[r²SCAN] oxygen vacancy in low-density amorphous InGaZnO4 (4.75 g/cm³), mean over O sites whose first shell is 1 Ga + 2 Zn (remark: a learned potential made the glass; not checked against measurements): ΔE vs the average O site for the +2 charge state = -0.12 eV
[r²SCAN on r²SCAN+rVV10 geometries] amorphous SiO2 with 2.1 OSiMe3 and 2.1 OH per nm², C atom (in C2H4O2; bonded to 2 O and C, and to C of the surface) of reacted acetic acid (turned into C3H7O2 (with CH3 from the slab, on Si)), adsorbate coverage of 0.69 per nm² (remark: one small patch, and a learned potential made the glass; the surface is metastable, as it has a lower form; other products may be lower): net Bader charge of the carbon atom in the ground state = 1.06 e, final-state Bader charge of C, including the core-hole charge = -0.06 e, extra electrons in the adsorbate's Bader volumes with the core hole relative to the ground state (overestimate of charge transfer) = 0.63
[DD-PBE0 on HSE06 geometries] diamond cubic Si (space group Fd-3m), interstitial C, charge +1, spin 1/2, about C2v symmetry, nucleus: Si with 4 Si at 2.35 to 2.36 Å, 7.02 Å from the atom with the most spin, mean of 4 alike (remark: the isotropic part lacks core polarization): ²⁹Si Fermi contact term = -3.29 MHz, anisotropic HF interaction constant b for ²⁹Si (defined by A∥ = a + 2b) = -0.86 MHz
[r²SCAN+rVV10 on rescaled PBEsol geometries] Ru (space group P63/mmc), adsorbed atomic F on the (0001) surface, unreconstructed, with the A step (close-packed, with a square microfacet), on the vicinal (01-19) surface with terraces 10.5 Å wide on average, between A and B steps in turn, one F per 8.1 Å of step, with F at the step, bonded to 2 Ru of the step's edge (remark: not checked against measurements): energy relative to the most stable terrace site = -0.53 eV
[r²SCAN on r²SCAN+rVV10 geometries] hydroxylated monoclinic HfO2(-111), with 2.3 terminal OH and 2.3 bridging OH per nm², surface Hf atom (bonded to 6 O and H, and to C of the adsorbate; 1.6 Å below the adsorbate-free surface's top heavy atom) beside intact adsorbed ZnEt2, coverage 0.76 per nm²: net Bader charge of the hafnium atom in the ground state = 2.62 e, final-state Bader charge of Hf, including the core-hole charge = 2.71 e